DFT results

MnO6SrTe (P312), neutral interstitial Kr, 27 atoms per supercell by r2SCAN+rVV10 => total magnetic moment per cell 9 μB, max. atomic spin moment ms 2.675 μB
In2P4Sr3 (Pnnm), substitutional Tl on the In site, doped with 12.5% thallium by HSE06 => computed largest spacing between adjacent energy levels near the Fermi level 1.189 eV, computed gap between the highest occupied and lowest unoccupied levels 1.189 eV
NbRh (P4/mmm), (101) surface, 11.4 Å film by r2SCAN+D3(BJ) (remark: doubtful: the cells may differ in a second way, such as a distortion that only some of them made, so their differences needn't come from the stated change) => electronic density of states near the Fermi level (within about 0.2 eV) 0.649 states/eV per atom
BiLaO4 (P21/c) by HSE06 (remark: doubtful) => computed largest spacing between adjacent energy levels near the Fermi level 2.400 eV
CoIn2NiSb2, (11-20) thin film, approximately 9 Å thick, {110} in cubic notation by r2SCAN => work function φ 4.53 eV
La3Cu4P4 (Immm), neutral Cu vacancy (4-fold site), 33-atom cell, from the pure elements by r2SCAN+D3(BJ)-ATM (remark: doubtful: it includes the strain energy of another functional's geometry) => formation energy 0.07 eV
HfTe6TiZr (Cm) by optPBE-vdW (remark: doubtful: it includes the strain energy of another functional's geometry) => E_f -0.81 eV atom⁻¹
Ca3Ir2B (C2/c), (110) surface, 12.2 Å film by MVS => electronic density of states near the Fermi level (within about 0.2 eV) 0.383 states/eV per atom
Hf4PSi(101) slab (P4/mcc), 4.0 Å thick film by BLYP => work function φ 2.87 eV
Au4Y(001) slab (C2/m), 9.4 Å thick film by HISS (remark: doubtful: it includes the strain energy of another functional's geometry) => surface energy per unit area 1.20 J m-2
FeMnSi2(100) slab (P21), 4.4 Å thick film by PBEsol+DMFT => largest lasting magnetic moment of any d shell in the paramagnetic regime 2.872 μB, largest instantaneous d-electron local moment 3.143 μB
MgZrNi2 (Amm2) by PBEsol+DMFT => largest lasting magnetic moment of any d shell in the paramagnetic regime 0.042 μB, largest instantaneous d-electron local moment 0.983 μB, quasiparticle mass enhancement 1/Z 1.131
Ge3Ru8SnTi4 (Pm-3m) by PET-MAD-S 1.6 (machine-learned potential) => average volume per atom 14.2 Å³/atom
Ba2In4SnZn3 (P-4m2), neutral vacant Zn site (5-fold site), 30 atoms per supercell by PBEsol => electronic density of states near the Fermi level (within about 0.4 eV) 0.423 states/eV per atom
Co3Ta(100) slab (I4/mmm), 7.2 Å thick film by BEEF-vdW => work function φ 4.58 eV
Ge3Ru4V(100) slab (I4/mmm), 6.3 Å thick film by PBEsol => electronic density of states near the Fermi level (within about 0.2 eV) 0.567 states/eV per atom, max. atomic spin moment ms 0.000 μB